Computed values

orthorhombic Lu5TiZn6 (space group Immm, #71) | DFT-PBEsol | wavenumber of the lowest-lying optical phonon at the Brillouin zone centre (negative if imaginary) 34.43 cm⁻¹